## Cs4MnS4 (Immm)
r²SCAN+rVV10 results
maximum local magnetic moment: 4.13 Bohr magnetons
magnetization: 0.00 T
energy by which FM order is favored over the best competing order: -125 meV per magnetic atom

## CuMnF4 (I4/mcm)
r²SCAN+U results
maximum local magnetic moment: 4.39 Bohr magnetons
magnetization: 0.69 T
energy by which FM order is favored over the best competing order: -33 meV per magnetic atom

## CaCrF5 (C2/c)
r²SCAN+rVV10 results
maximum local magnetic moment: 2.35 Bohr magnetons
magnetization: 0.00 T
energy by which FM order is favored over the best competing order: -3 meV per magnetic atom

## Eu2PI (R-3m)
DFT-PBE results
maximum local magnetic moment: 6.76 Bohr magnetons
magnetization: 1.29 T
unsigned degree of spin polarisation at EF: 97 %
energy by which FM order is favored over the best competing order: 2 meV per magnetic atom